First-principles data

We ran r²SCAN+rVV10 on a Si atom (in C4H9Si; bonded to 4 C) of reacted SiMe4 (split into C4H9Si (on Si) and 3 × H (on N)) on bare β-Si3N4(0001) (coverage 0.67 per nm²) (remark: the surface is metastable, as it has a lower form; other products may be lower) and found that its shortest bond length Si-C is 1.88 Å, its longest bond length Si-C is 1.92 Å and its height above the adsorbate-free surface's top heavy atom is 1.9 Å. When a surface Si atom (bonded to 3 C, and to N of the adsorbate; level with the adsorbate-free surface's top heavy atom; one of 3 alike) beside intact adsorbed Hf(NMe2)4 on bare 4H-SiC(11-20) (coverage 0.93 per nm²) is calculated with r²SCAN+rVV10 (remark: partly dissociated, with a bond stretched by over 18%), the shortest bond length Si-C is 1.81 Å, the longest bond length Si-C is 1.91 Å and the bond length Si-N (to the adsorbate) is 1.91 Å.